First-principles data

When HfTi3O8 (Immm) (-0.8% uniaxial strain along [100]) is calculated with r2SCAN+D3(BJ)-ATM, the hole conductivity effective mass (directional harmonic mean) is 2.456 mₑ, the strain energy Es is 0.896 meV per atom and the axial stress under uniaxial loading (tensile positive) is -3.312 GPa.